{"formula": "Nb3Ta3As3Sb2P", "sg": "C2", "case": "-1.5% biaxial strain parallel to (001)", "xc": "r2SCAN+SOC", "strain energy [meV per atom]": 10.09, "⟨σ∥⟩ (tension positive) [GPa]": -6.024}
{"formula": "TaGaSeCl4", "sg": "C2", "case": "-2% uniaxial strain along [100]", "xc": "rVV10", "strain energy [meV per atom]": 0.703, "uniaxial tensile stress (negative in compression) [GPa]": -0.407}
{"formula": "ordered Mg0.5Zn0.5Se", "sg": "R-3m", "case": "+1% biaxial strain parallel to (0001)", "xc": "DFT-PBEsol", "strain energy [meV per atom]": 1.626, "⟨σ∥⟩ (tension positive) [GPa]": 1.428}
{"formula": "TlInS", "sg": "Cmcm", "case": "-1.6% biaxial strain in the (001) plane", "xc": "PET-OMAD-S (machine-learned potential)", "strain energy [meV per atom]": 3.566, "⟨σ∥⟩ (tension positive) [GPa]": -1.401}
{"formula": "Zn6S5Te", "sg": "Cm", "case": "+2% uniaxial strain along [010], other dimensions held", "xc": "DFT-r2SCAN", "strain energy [meV per atom]": 3.174, "uniaxial tensile stress (negative in compression) [GPa]": 2.382}
{"formula": "ordered Sn0.5Ge0.5O", "sg": "P4mm", "case": "(001) biaxial strain, ε∥ = -4.5%, ε⊥ = 0", "xc": "r2SCAN+rVV10", "strain energy [meV per atom]": 50.01, "⟨σ∥⟩ (tension positive) [GPa]": -12.81}
{"formula": "SiO2", "sg": "C2", "case": "+0.75% uniaxial strain parallel to [100]", "xc": "DFT-r2SCAN", "strain energy [meV per atom]": 0.190, "uniaxial tensile stress (negative in compression) [GPa]": 0.484}
{"formula": "Sc2CF2", "sg": "R-3m", "case": "+2.25% biaxial strain parallel to (0001)", "xc": "r2SCAN+D3(BJ)", "strain energy [meV per atom]": 12.52, "⟨σ∥⟩ (tension positive) [GPa]": 6.680}
{"formula": "In3Al4P7", "sg": "R3m", "case": "+2.4% uniaxial strain along [1-100]", "xc": "DFT-PBEsol", "strain energy [meV per atom]": 4.191, "uniaxial tensile stress (negative in compression) [GPa]": 2.514}
{"formula": "SnSi5C6", "sg": "P3m1", "case": "-2.4% biaxial strain in the (0001) plane", "xc": "GFN1-xTB (tight binding)", "strain energy [meV per atom]": 21.63, "⟨σ∥⟩ (tension positive) [GPa]": -12.90}
{"formula": "Ge5SSe2Te2", "sg": "R3m", "case": "+1% biaxial strain in the (0001) plane", "xc": "DFT-PBEsol", "strain energy [meV per atom]": 1.611, "⟨σ∥⟩ (tension positive) [GPa]": 1.088}
{"formula": "Li2KCs3P2", "sg": "Pm", "case": "strained +2.25% in shear between [001] and [010]", "xc": "BEEF-vdW", "strain energy [meV per atom]": 0.357, "shear stress [GPa]": 0.138}
{"formula": "zinc-blende SiGe", "sg": "F-43m", "case": "+2.4% biaxial strain in the (110) plane, other dimensions held", "xc": "GFN1-xTB (tight binding)", "strain energy [meV per atom]": 13.76, "⟨σ∥⟩ (tension positive) [GPa]": 3.696}
{"formula": "Li3ClI2", "sg": "Imm2", "case": "+1.5% biaxial strain in the (001) plane, other dimensions held", "xc": "DFT-PBEsol", "strain energy [meV per atom]": 1.511, "⟨σ∥⟩ (tension positive) [GPa]": 0.570}
{"formula": "Sn2CdZnP3As", "sg": "P1", "case": "+1% biaxial strain parallel to (001)", "xc": "DFT-PBEsol", "strain energy [meV per atom]": 1.328, "⟨σ∥⟩ (tension positive) [GPa]": 0.867}
{"formula": "MgCs2H4", "sg": "I4/mmm", "case": "+1.2% biaxial strain parallel to (100)", "xc": "DFT-r2SCAN", "strain energy [meV per atom]": 0.579, "⟨σ∥⟩ (tension positive) [GPa]": 0.385}
{"formula": "ordered In2Se2.5S0.5", "sg": "Cm", "case": "-1.2% uniaxial strain parallel to [010]", "xc": "DFT (LDA)", "strain energy [meV per atom]": 0.930, "uniaxial tensile stress (negative in compression) [GPa]": -1.060}
{"formula": "Zn3Hg2S2Te3", "sg": "Imm2", "case": "-1% uniaxial strain parallel to [100]", "xc": "DFT-PBEsol", "strain energy [meV per atom]": 0.495, "uniaxial tensile stress (negative in compression) [GPa]": -0.598}
{"formula": "Pd", "sg": "Fm-3m", "case": "-1.5% biaxial strain in the (111) plane", "xc": "PET-MAD-S 1.6 (machine-learned potential)", "strain energy [meV per atom]": 6.121, "⟨σ∥⟩ (tension positive) [GPa]": -4.683}
{"formula": "Cu2SiS3", "sg": "Imm2", "case": "-2.25% biaxial strain parallel to (010)", "xc": "PBEsol+D3", "strain energy [meV per atom]": 9.235, "⟨σ∥⟩ (tension positive) [GPa]": -3.932}
{"formula": "Rb2SeBr4", "sg": "I4/mmm", "case": "+2% biaxial strain parallel to (110)", "xc": "BLYP", "strain energy [meV per atom]": 1.191, "⟨σ∥⟩ (tension positive) [GPa]": 0.230}
{"formula": "InGaAl2N4", "sg": "R-3m", "case": "-3% uniaxial strain along [0001], other dimensions held", "xc": "DFT-r2SCAN", "strain energy [meV per atom]": 16.21, "uniaxial tensile stress (negative in compression) [GPa]": -17.81}
{"formula": "ordered Zr0.5Ti0.5Te2", "sg": "P2/m", "case": "strained +3.6% in shear between [010] and [100]", "xc": "rev-vdW-DF2", "strain energy [meV per atom]": 2.333, "shear stress [GPa]": 0.732}
{"formula": "SrGeF6", "sg": "Fm-3m", "case": "-1.2% biaxial strain parallel to (111)", "xc": "r2SCAN+SOC", "strain energy [meV per atom]": 0.575, "⟨σ∥⟩ (tension positive) [GPa]": -0.411}
{"formula": "GaIn2Te3", "sg": "P-3m1", "case": "-2% biaxial strain parallel to (0001)", "xc": "PET-MAD-S 1.6 (machine-learned potential)", "strain energy [meV per atom]": 4.571, "⟨σ∥⟩ (tension positive) [GPa]": -1.323}
{"formula": "Rh9Ta2Zr", "sg": "P-3m1", "case": "+1% uniaxial strain parallel to [11-20]", "xc": "PET-OMat-S (machine-learned potential)", "strain energy [meV per atom]": 1.640, "uniaxial tensile stress (negative in compression) [GPa]": 3.447}
{"formula": "NiRhF6", "sg": "R-3", "case": "+1.2% biaxial strain in the (0001) plane", "xc": "PET-OMat-S (machine-learned potential)", "strain energy [meV per atom]": 0.438, "⟨σ∥⟩ (tension positive) [GPa]": 0.452}
{"formula": "InGa5P5Sb", "sg": "P3m1", "case": "-1.2% biaxial strain in the (0001) plane", "xc": "DFT-PBEsol", "strain energy [meV per atom]": 3.414, "⟨σ∥⟩ (tension positive) [GPa]": -2.068}
{"formula": "PbCdSn2Te4", "sg": "P2/m", "case": "-2.4% uniaxial strain along [001], other dimensions held", "xc": "BEEF-vdW", "strain energy [meV per atom]": 4.142, "uniaxial tensile stress (negative in compression) [GPa]": -1.599}
{"formula": "NbRb3SeTe3", "sg": "R3m", "case": "-1.2% biaxial strain parallel to (0001)", "xc": "DFT (LDA)", "strain energy [meV per atom]": 1.007, "⟨σ∥⟩ (tension positive) [GPa]": -0.303}
{"formula": "Al5P2AsSb2", "sg": "R3m", "case": "-2% biaxial strain in the (0001) plane", "xc": "DFT-r2SCAN", "strain energy [meV per atom]": 9.731, "⟨σ∥⟩ (tension positive) [GPa]": -3.291}
{"formula": "Ga2CuAgTe3S", "sg": "Cm", "case": "(001) biaxial strain, ε∥ = +3%, ε⊥ = 0", "xc": "DFT-r2SCAN", "strain energy [meV per atom]": 16.39, "⟨σ∥⟩ (tension positive) [GPa]": 3.090}